HfO2 (space group Pca21), Sc on Hf's site next to Ta on Hf's site, charge +1, spin 1/2, about C1 symmetry, nucleus: O with 3 Hf at 2.01 to 2.23 Å, 2.57 Å from the atom with the most spin | PBEsol on HSE06 geometries (remark: the electron may be partly the host's own) | isotropic hyperfine interaction with the oxygen-17 nucleus: -8.84 MHz | A_dip(¹⁷O) (A∥ = A_iso + 2A_dip): -18.9 MHz | nuclear quadrupole coupling constant of ¹⁷O: 1.82 MHz | local spin population from Voronoi analysis: 0.120 electrons
wurtzite zinc(II) oxide (space group P6_3mc, No. 186), Ru atom occupying a Zn lattice site (RuZn), charge 0, spin 2, about Cs symmetry, nucleus: O with 4 Zn at 1.98 to 1.99 Å, 3.11 Å from the atom with the most spin | HSE | isotropic hyperfine interaction with the oxygen-17 nucleus: -4.49 MHz | A_dip(¹⁷O) (A∥ = A_iso + 2A_dip): -0.82 MHz | nuclear quadrupole coupling constant of ¹⁷O: -0.21 MHz | η_EFG: 0.79 | local spin population from Voronoi analysis: 0.021 electrons | s-orbital spin population in the atom's PAW sphere: 0.002 electrons
HfZrO4 (space group Pc), La on Zr's site next to Si on Hf's site, polar orthorhombic phase, Hf and Zr in alternate (001) planes, charge 0, spin 1/2, about C1 symmetry, nucleus: O with 1 Si at 1.70 Å, 2 Zr at 2.27 to 2.41 Å and 1 Hf at 2.71 Å, 2.59 Å from the atom with the most spin | PBEsol on HSE06 geometries (remark: a lower, rearranged state exists) | isotropic hyperfine interaction with the oxygen-17 nucleus: -3.23 MHz | A_dip(¹⁷O) (A∥ = A_iso + 2A_dip): -4.72 MHz | nuclear quadrupole coupling constant of ¹⁷O: -3.67 MHz | local spin population from Voronoi analysis: 0.027 electrons
low quartz (silicon dioxide), Ga–Ge defect pair (GaSi–GeSi), charge 0, spin 1/2, about C1 symmetry, nucleus: O with 1 Si at 1.60 Å and 1 Ga at 1.78 Å, 2.75 Å from the atom with the most spin | r2SCAN on HSE06 geometries (remark: HSE06, which gave the structure, may spread the hole too far; in a test radical the isotropic part was over 25% off the all-electron value) | isotropic hyperfine interaction with the oxygen-17 nucleus: -16.3 MHz | A_dip(¹⁷O) (A∥ = A_iso + 2A_dip): -18.0 MHz